| Formula | Symmetry | Case | experiment | Theory | Remark | Result |
|---|---|---|---|---|---|---|
| podlesnoite (BaCa2(CO3)2F2) | - | - | density 3.62 g/cm³ (podlesnoite) | r²SCAN+rVV10 | - | calculated density 3.70 g/cm^3; E_compound − E_competing phases -3 meV atom⁻¹; cohesive energy of the solid 6.04 eV per atom |
| thallium hexachlorostannate (Tl2SnCl6) | Fm-3m, cubic | - | - | r²SCAN+rVV10 | - | bulk modulus K 23 GPa |
| CdGaPS | R3m | - | - | r²SCANh | - | total magnetic moment per atom 0.0 μB/atom |
| Ta2PtC | P6_3/mmc, hexagonal | - | - | DFT-r2SCAN | - | total magnetic moment per atom 0.0 μB/atom |
| CuPtS2 | C2/m, monoclinic | - | - | DFT-r2SCAN | - | atomic volume 18 Å^3/atom |
| Hf2Ni21B6 | Fm-3m, cubic | - | - | DFT-r2SCAN | - | bulk modulus K 246 GPa |
| cubic ruthenium tetraoxide(211) surface | - | - | - | r²SCAN+rVV10 | - | surface energy per unit area 0.2 J/m2 |
| Mn2FeB2 | P4/mbm, tetragonal | - | - | DFT-r2SCAN | - | calculated density 6.96 g/cm^3; E_compound − E_competing phases 37 meV atom⁻¹; cohesive energy of the solid 5.04 eV per atom; total density of states (TDOS) at E_F 0.52 per eV per atom |
| Mg3Nb2O8 | C2/c, monoclinic | - | - | DFT-r2SCAN | - | atomic volume 11 Å^3/atom |
| ScCrTeO6 | P-31c, trigonal | neutral missing oxygen atom (v_O), under oxygen-rich conditions | - | r²SCAN+U | - | defect formation energy 3.6 eV |
| Cu2CdSiSeS3(010) surface | Cm, monoclinic | - | - | the study of adsorption in HSE06+D4 (starting from r²SCAN's structures) | at this coverage | HSE06+D4 adsorption energy of hydrogen 0.66 eV |
| Pd4Cu5Al | P4/mmm, tetragonal | - | - | DFT-r2SCAN | - | shear elastic modulus 37 GPa; E 104 GPa |
| YbPd3B | Pm-3m | - | - | r²SCAN+rVV10 | - | maximum local magnetic moment 0.37 μ_B; magnetic polarization J 0.00 T; Fermi-level spin polarization magnitude 0.00 %; energy of the lowest non-ferromagnetic order relative to the ferromagnetic state -20 meV per magnetic atom |
| In5Bi2 | C2/m, monoclinic | - | - | r²SCAN+rVV10 | - | enthalpy of formation 0.0 eV per atom |
| Pr3CuSi2 | Pnma, orthorhombic | compare: elements | - | DFT-PBEsol | 4f levels left out | volume calculated with the PBEsol functional 23.90 Å^3/atom; PBEsol formation energy -0.570 eV per atom |
| PtIn | P63/mmc | (11-20) surface | - | DFT-r2SCAN | - | surface energy per unit area 1.1 J/m2 |
| YNiCuSi2(112) surface | I-4m2, tetragonal | without spin polarization | - | DFT-r2SCAN | - | surface energy per unit area 1.7 J/m2 |
| Ti2CuN | Cmcm, orthorhombic | - | - | DFT-r2SCAN | - | bulk modulus K 182 GPa |
| Ag2CdGeTe3Se | Cm | interstitial F | - | the study of a defect (r²SCAN+rVV10, against HSE06's band edges) | - | energy of formation of the defect with the Fermi energy at the gap centre, in the growth limit that favours it 0.90 eV; midgap interstitial formation energy E_form relative to the elemental phase -2.44 eV |
| CsDyW2O8(11-2) surface | C2/c, monoclinic | - | - | r²SCAN+rVV10 | about 0.8 eV less on a face of like energy; 4f levels left out | χ (semilocal DFT) 2.97 eV; ionization potential (semilocal DFT) 6.84 eV |
| W2O5 | Cmmm | - | - | DFT-r2SCAN | - | total magnetic moment per atom 0.0 μB/atom |
| Ca2LaRuO6 | Pc, monoclinic | - | - | DFT-r2SCAN | - | bulk modulus K 141 GPa |
| foordite tin niobate | - | - | - | DFT-HSE06 | - | N_v*K* (electrons, HSE06) 3.6; HSE06 electron effective mass along the lightest direction 1.62 mₑ; maximum eigenvalue of the electron effective mass tensor at the HSE06 level 4.07 mₑ; smallest HSE06-calculated vertical energy difference between the electron band and the next band near the CB edge 0.16 eV; assured HSE06 conduction-band complexity factor 3.6; assured electron density-of-states effective mass (HSE06) 5.00 mₑ |
| normal spinel cobalt gallate(311) surface | - | - | - | r²SCAN+U+rVV10 | may be polar | surface energy per unit area 1.8 J/m2 |